DFT results

Q: What does WC give for InGa2AsP2 in Cc (remark: doubtful: it includes the strain energy of another functional's geometry)?
A: The energy of mixing from Ga3AsP2 and In3AsP2 in the Cc structure is 11.62 meV/atom.